{"compound": "reaction [Mo(OH)4(H2O)2] + C6H8O7 ⇌ [Mo(C6H6O7)(OH)2(H2O)] + 3 H2O in aqueous solution", "system": "ligand, in any protonation state: citrate", "method": "ωB97M-V/C-PCM//B3LYP-D4 with no outer waters", "remark": "not checked against measurements, and ωB97M-V/SMD's mean absolute error on binding constants is 9.3 log units", "logarithm of the equilibrium constant (log_10 K) at 25 °C": 10.7}
{"compound": "ZnInGaO4", "space_group": "R3m", "system": "Zn-site Mn (MnZn), ordered structure, charge state +1, 4 unpaired electrons, free-carrier scattering neglected, defect concentration 1 × 10²⁰ cm⁻³", "method": "PBEsol (partly with r2SCAN force constants) + T-matrix and Boltzmann transport", "remark": "the same calculation in r2SCAN missed its lab check on dopants that give free carriers; the defect's scattering is probably a little low; leaves out scattering by the defect's spin or reorientation; the real, disordered material conducts heat much less well", "average rate of phonon scattering by defects at 0.5 THz from bond-stiffness changes alone [ns⁻¹]": 0.013, "average rate of phonon scattering by defects at 1 THz from bond-stiffness changes alone [ns⁻¹]": 0.23, "average rate of phonon scattering by defects at 1.5 THz from bond-stiffness changes alone [ns⁻¹]": 1.5, "average rate of phonon scattering by defects at 2 THz from bond-stiffness changes alone [ns⁻¹]": 5.6, "average rate of phonon scattering by defects at 3 THz from bond-stiffness changes alone [ns⁻¹]": 60, "average rate of phonon scattering by defects at 4 THz from bond-stiffness changes alone [ns⁻¹]": 36}
{"compound": "amorphous In-Ga-O with In:Ga = 1:5", "system": "O atom (bonded to 3 Ga; 3.86 Å from the defect) at interstitial H (charge +1; as a hydroxyl; nearest metals Ga at 2.5 Å, In at 2.6 Å, Ga at 2.6 Å, Ga at 2.7 Å and In at 2.8 Å)", "method": "r2SCAN meta-GGA", "remark": "such values missed their lab check; a learned potential made the glass", "C_Q(¹⁷O) [MHz]": 6.06, "asymmetry parameter η of the electric field gradient tensor": 0.40}
{"compound": "ruthenium(0001) carrying a quarter monolayer of oxygen in hcp hollows, (2×2)", "system": "band of the symmetric Ru-O stretch of O bonded to three Ru and Ti (the lower in wavenumber of 2 such; one mode per cell) at the reacting site after the step TiCl4 → TiCl3* + Cl*, cell area 1.0 nm²", "method": "GGA-PBEsol", "remark": "not checked against measurements; the product may have lower forms", "per-cell infrared absorption intensity for light polarized normal to the surface [km/mol]": 1.1}
{"compound": "Ti(NMe2)4 adsorbed on GaN(0001), with OH on three in four of the top Ga atoms and H2O on the rest", "system": "molecularly adsorbed at 0.95 per nm²", "method": "RPBE-D3//r2SCAN+rVV10", "remark": "not checked against measurements; the slab has an unscreened polarization field; the surface is metastable, as it has a lower form; at best metastable, as a reacted form is lower in r2SCAN+rVV10", "adsorption energy (negative if bound) [eV]": -0.72}
{"compound": "baddeleyite-type HfO2", "system": "W–vacancy defect pair (WHf–VO), charge +1, spin 1/2, on the O site with 4 Hf at a mean 2.20 Å, about C1 symmetry, nucleus: O with 1 W at 1.94 Å and 2 Hf at 2.13 to 2.16 Å, 1.94 Å from the atom with the most spin", "method": "DD-PBE0 on HSE06 geometries", "remark": "the sign means little, as η is near 1", "¹⁷O CQ [MHz]": 2.44}
{"compound": "solid Lu(C14H26NO2)3 (C14H26NO2 has SMILES COCCN=C(C=C([O-])C(C)(C)C)C(C)(C)C)", "system": "hypothetical molecular crystal, P21/c, primitive cell containing 4 f.u., structure prototype: the Er analog", "method": "rev-vdW-DF2", "ρ [g/cm^3]": 1.304, "lattice parameter along the unique axis [Å]": 26.904}
{"compound": "zircon-type HfSiO4", "system": "migration of the Fe interstitial, path: the lowest for long-range travel along one line, charge +3", "method": "r2SCAN meta-GGA", "remark": "not checked against measurements", "migration energy barrier [eV]": 0.33, "volume of migration, defined as +∂Em/∂p [Å^3]": 0.9}
{"compound": "the reaction ZrBr4* + SiI3* → ZrBr3* + SiBrI3* on Si-terminated ZrSi2(021) (axes c < a < b)", "method": "r2SCAN+rVV10//rev-vdW-DF2", "remark": "this method puts whole depositions too far uphill; an adsorbed state has a lower form, perhaps behind a barrier", "reaction energy at infinite separation of the adsorbed species [eV]": 1.04}
{"compound": "surface reaction CH3NC(CH3)NCH2_ads → CH3NC(CH3)NCH_ads + H_ads on RuAl(110), Al/Ru termination", "method": "r2SCAN+rVV10//rev-vdW-DF2", "remark": "not checked against measurements; the slab's lower magnetic state isn't used", "reaction energy at infinite separation of the adsorbed species [eV]": -0.64}
{"compound": "4H-SiC", "space_group": "P63mc", "system": "vanadium (V, which isn't a vacancy) on Si's site next to interstitial H, on the quasi-cubic site of Si, net spin 0 μB at charge +2 and 1 μB at charge +1", "method": "HISS", "remark": "such values missed their lab check", "free-to-bound emission linewidth at 0 K (electron capture in charge state +2) [eV]": 0.40}
{"compound": "In-Ga-Zn oxide (amorphous, 2:1:3 metal atomic ratio)", "system": "O atom (bonded to 1 In, 1 Ga and 2 Zn; to 1 Ga and 3 Zn without the defect; 3.75 Å from the defect) at an O vacancy (charge +2; the missing O was bonded to 2 In and 1 Zn; nearest metals Zn at 2.1 Å, In at 2.4 Å, In at 2.8 Å, Zn at 3.1 Å and Zn at 3.1 Å)", "method": "r2SCAN meta-GGA", "remark": "such values missed their lab check; a learned potential made the glass; includes a lasting rearrangement of the glass", "C_Q(¹⁷O) [MHz]": -1.06, "asymmetry parameter η of the electric field gradient tensor": 0.74}